InSbSe₂ (space group R3̄m), (101̄0) slab, 12.0 Å slab
functional: HSE12s
theoretical direct band gap: 0.446 eV

CaZnSn (space group Pnma), (001) slab, 4.0 Å slab
functional: HSE06
theoretical direct band gap: 0.817 eV

In₂GeTe (space group I4̄2d), (110) slab, 9.0 Å slab
functional: HSE06
theoretical direct band gap: 1.317 eV

Pb3SSeTe (space group P21/m)
functional: PBEsol
theoretical direct band gap: 0.631 eV

wurtzite lithium bromide, (101̄0) slab, 14.3 Å slab
functional: PBEsol+D3
theoretical direct band gap: 4.899 eV
experiment: bulk LiBr (NaCl structure, Fm-3m): band gap 7.6 eV

At₂Br (space group C2), 2D sheet, 2-layer
functional: rev-vdW-DF2
theoretical direct band gap: 0.903 eV

CdSn₂O₂Br₂ (space group C2/m), 2D sheet, 3-layer
functional: LDA
theoretical direct band gap: 1.849 eV

magnesium metagermanate, thin film exposing the (110) face, ~8 Å thick, outermost O replaced by S
functional: r²SCAN
theoretical direct band gap: 1.065 eV